Calculated properties

We ran r2SCAN on Zn4Hg4TeSSe6 [Pm] and found that its alloy formation enthalpy from the R3m parent compounds Zn2Hg2SSe3 and Zn2Hg2TeSe3 is 1.631 meV/atom.